AgCuAl2O4 (P-6m2), -0.5% biaxial strain in the (0001) plane by DFT-r2SCAN -> calculated smallest direct gap 2.305 eV
KLi2PS4 (#121) by DD-RSH-CAM -> calculated smallest direct gap 4.643 eV
wurtzite zinc monoselenide by DD-r2SCANH -> calculated smallest direct gap 2.759 eV [experiment: band gap 2.83 eV (wurtzite, 300 K)]
In5GaSe3S3 (#156), under biaxial strain of +2.25% in the (0001) plane, other dimensions fixed by DFT (LDA) (remark: doubtful: the gap is so narrow that the bands may be crossed or inverted) -> calculated smallest direct gap 0.060 eV